Calculated properties

underdense amorphous InGaZnO4 of density 5.53 g/cm³, O atom (bonded to 2 In and 1 Ga at 1.84 to 2.16 Å), undefected host, quenched structure no. 4 by HSE06 on r2SCAN geometries (remark: such values missed their lab check; a learned potential made the glass) => NQCC C_Q for ¹⁷O 4.84 MHz
gas-phase dissociative ionization e⁻ + GaMe2(SH) → GaMe2⁺ + SH + 2 e⁻ by B2GP-PLYP-D3(BJ)//ωB97X-D3(BJ) (remark: not checked against measurements) => thermochemical threshold at 0 K 9.69 eV
alpha-quartz SiO2 [P3221], interstitial Si, charge +3, spin 1/2, about C1 symmetry by PBEsol on HSE06 geometries (remark: this charge is never the stable one) => spin population summed over all O atoms 0.37 electrons, spin population summed over all Si atoms 0.62 electrons
zinc-blende InP [F-43m], interstitial Cu by HSE06 + a hydrogenic model with r2SCAN's band mass (remark: a lower state may be missing; less sure for a partly filled d or f shell; this method missed its lab check) => trap level Et − Ev (+1/0) 1.41 eV, trap depth Ec − Et (+1/0) 0.00 eV
the gas-phase dissociative electron attachment e⁻ + InCl2(OMe) → InCl2⁻ + OCH3 by r2SCAN-D4//ωB97X-D3(BJ) (remark: not checked against measurements) => thermochemical threshold at 0 K -0.57 eV
aqueous [Sn(C6H5N3)(OH)(H2O)2]⁺, distorted seesaw, singlet, ligand bound by 1 ring N, protonated at ring N; ligand, in any protonation state: benzotriazole by B3LYP-D4/C-PCM with no outer waters => d(Sn–N_ring) 2.452 Å, Sn–OH distance 2.065 Å, shortest Sn–OH2 bond length 2.479 Å, longest Sn–OH2 bond length 2.551 Å
TiN(111) with a complete O monolayer at the would-be N positions and 1/3 ML of H bound to O, surface O atom (bonded to 3 Ti, and to Al of the adsorbate; 0.1 Å above the adsorbate-free surface's top heavy atom) beside intact adsorbed AlMe2Cl, adsorption density 1.08 nm⁻² by RPBE ΔSCF on r2SCAN+rVV10 geometries (remark: its lab check passed, but had no case like this; an idealized termination) => O 1s BE (vs. EF, one-point calibration to experiment) 530.86 eV
clean (100) surface of tungsten, one impact of a neutral 8 eV He atom, incident along the normal, on a line that passes 0.35 Å from W 1.5 Å below the top and 1.87 Å from W 3.1 Å below the top, slab at 0 K, depths below the host's highest atom, negative above it by r2SCAN molecular dynamics (remark: one trajectory, not a mean) => depth coordinate of the projectile at time 22.7 fs 0.21 Å, depth coordinate of the projectile at time 28.2 fs -0.28 Å, depth coordinate of the projectile at time 32.8 fs -0.89 Å, depth coordinate of the projectile at time 36.6 fs -1.49 Å, depth coordinate of the projectile at time 43.8 fs -2.70 Å, depth coordinate of the projectile at time 47.3 fs -3.31 Å
amorphous mixed oxide of indium, gallium and zinc in the atomic proportions 1:3:6, O atom (bonded to 4 Zn; 3.02 Å from the defect) at an O vacancy holding one H (charge -1; as H on metal; the missing O was bonded to 1 In, 1 Ga and 2 Zn; nearest metals Ga at 1.9 Å, Zn at 2.0 Å, Zn at 2.3 Å, In at 2.9 Å and Zn at 3.5 Å) by HSE06 on r2SCAN geometries (remark: such values missed their lab check; a learned potential made the glass; it may ionize in a larger cell; metals trap two of the electrons, and in HSE06 such forms are almost never as stable as charge +1) => NQCC C_Q for ¹⁷O 1.53 MHz
the reaction Al(hfac)(CH3)2* → Al(hfac)(CH3)* + CH3* on Rh(111), hfac: hexafluoroacetylacetonate by rev-vdW-DF2 (remark: this method puts whole depositions too far uphill; a bond is so stretched that an adsorbate may be little more than its pieces) => ΔEr (each adsorbed species calculated separately) -0.40 eV
YPt2Sn intermetallic [#194], r²SCAN geometry by hybrid DFT (HSE06) => Sharvin conductance per unit area through the (0001) plane 0.327 ×10¹⁵ S/m², Sharvin conductance per unit area through the (10-10) plane 0.579 ×10¹⁵ S/m², Sharvin conductance per unit area through the (11-20) plane 0.561 ×10¹⁵ S/m², Sharvin conductance per unit area through the (10-11) plane 0.550 ×10¹⁵ S/m²
the gas-phase dissociation CHCl=CHCl⁺ → CHClCH⁺ (rearranged) + Cl, parent molecule: (Z)-1,2-dichloroethylene by ωB97M-V//ωB97X-D3(BJ) (remark: not checked against measurements; the ion is twisted about the double bond) => dissociation energy D_0 2.55 eV
SiH3 adsorbed on O-precovered Ru(0001) with 7.9 O atoms per nm², A = 1.02 nm² by rev-vdW-DF2 (remark: this method missed its lab check on clean surfaces) => formation energy with SiH4(g) and H2(g) as reference states -1.70 eV, change in adsorption energy relative to the clean surface (positive = weaker binding) 0.90 eV
amorphous HfO2 on amorphous SiO2, Hf atom (bonded to 5 O at 1.94 to 2.19 Å and 1 F at 2.33 Å; bonded to the added F; 1.4 Å into the amorphous HfO2 from the interface) at an O vacancy with added F (charge +1; 0.1 Å into the amorphous HfO2 from the interface) in a stack by PBEsol ΔSCF on HSE06 geometries (remark: atoms' shifts narrowly missed their lab check; one small model of the interface; the frozen core made Hf's shifts 21% too large in test molecules) => Hf 4f core-electron binding energy shift (ΔCEBE), zeroed at the interior average of the amorphous HfO2 film without the defect 0.29 eV, Hf 4f initial-state shift with respect to the average binding energy in the interior of the amorphous HfO2 without the defect 0.11 eV, final-state contribution to the Hf 4f core-level shift relative to the mean line inside defect-free amorphous HfO2 0.18 eV
shorted PbTiO3 FeCAP (P4mm phase, (001) orientation) with VO2-terminated SrVO3(001) on both sides, 17 cation-containing layers, PbO facing the electrodes, cubic SrVO3 perovskite strained into registry with the film, atomically abrupt, monodomain by r2SCAN+rVV10 (remark: not checked against measurements; carriers spilled into the film in r2SCAN+rVV10, so barriers and fields reflect a pinned band edge, not the interface) => Pz(film center)/Pz(bulk) 80 %
cleavage of hydrogen from surface-bound CH3CHCH2N(CH3)CH3, with CH3N(CH3)CH2CHCH2 and H both staying adsorbed, on θ-CuAl2(001) terminated by aluminum by RPBE//rev-vdW-DF2 => activation energy from the adsorbed reactant 1.57 eV
gaseous c-C4F8O, name: octafluorotetrahydrofuran by ωB97M-V//ωB97X-D3(BJ) (remark: not checked against measurements) => EA_ad (anion greatly elongated) 0.14 eV, E(neutral) − E(anion) at the optimised anion geometry (strongly stretched) 3.13 eV
Heusler ScNi2Sn [#225], r²SCAN geometry by DFT (PBEsol) => Sharvin conductance per unit area through the (001) plane 0.557 ×10¹⁵ S/m², Sharvin conductance per unit area through the (110) plane 0.616 ×10¹⁵ S/m², Sharvin conductance per unit area through the (111) plane 0.643 ×10¹⁵ S/m²
a free-standing (100) film of 6 cation layers cut from rutile (P42/mnm) SnO2, at +2% biaxial strain, bare by one-shot HSE06 on r2SCAN+rVV10 orbitals and geometries (remark: not checked against measurements; a one-shot gap may be too wide; the k-mesh can miss a band edge) => mean electron affinity χ of the two faces, referenced to the bulk conduction band minimum 6.56 eV
XeF2 adsorbed on chlorinated rutile TiO2(110), with 2.6 terminal Cl and 2.6 bridging Cl per nm², coverage 0.87 per nm², reacted: split into Xe (unbound) and 2 × F (on Ti), 2 Xe-F bonds opened by r2SCAN+rVV10 (remark: not checked against measurements; depends on the slab's thickness; other products may be lower) => reaction energy for chemisorption from the gas, with reaction at the surface (negative = exothermic) -3.77 eV
hydroxylated monoclinic HfO2(-111), with 2.3 terminal OH and 2.3 bridging OH per nm², after adsorbing 6.1 HF per nm², removal of one surface atom as H2O(g), 1.31 nm² cell by RPBE//r2SCAN+rVV10 (remark: not checked against measurements; a rebuilt layer, which a real surface needn't reach; an upper bound) => removal energy of the most easily removed site found, with surface species providing any ligands 0.36 eV
O atom transfer from adsorbed WOF4 to the Si-terminated (112) surface of tetragonal WSi2, leaving WF4* by r2SCAN+rVV10//rev-vdW-DF2 (remark: this method puts whole depositions too far uphill; the surface itself rearranges) => ΔEr (each adsorbed species calculated separately) -0.85 eV
the reaction SiCl3F* → SiCl3* + F* on Si-terminated Mo3Si(110) by optB88-vdW//rev-vdW-DF2 (remark: the same calculation in rev-vdW-DF2 missed its lab check; DFT didn't follow the whole path) => activation energy from the adsorbed reactant 0.48 eV, apparent activation barrier, referenced to the gas-phase reactant -0.03 eV
Co(CO)(NO)(ads) → Co(NO)(ads) + CO(ads) on CoSi2(111) with Si termination by optB88-vdW//rev-vdW-DF2 (remark: this method puts whole depositions too far uphill) => ΔEr (each adsorbed species calculated separately) -0.56 eV